{"formula": "monoclinic HfO2", "sg": "P21/c", "case": "complex formed by a Ti-for-Hf substitution and a Lu-for-Hf substitution, charge 0, spin 1/2, about C1 symmetry, nucleus: O with 1 Ti at 2.08 Å and 2 Hf at 2.23 to 2.27 Å, with the most spin", "xc": "PBEsol on HSE06 geometries", "a_iso(¹⁷O) [MHz]": -21.0, "¹⁷O dipolar hyperfine coupling T (A∥ = a_iso + 2T) [MHz]": -74.0, "nuclear quadrupole coupling constant of ¹⁷O [MHz]": -7.15, "integrated spin magnetization in the atom's Voronoi volume [electrons]": 0.508}